DFT results

formula  space group  theory  remark  result
PbGaAlO4  P4/nbm  revTPSS  doubtful  m_e* 0.70 m_0
AlNaO6Pb2  R3  HISS+SOC  -  mean atomic volume 11.8 Å³/atom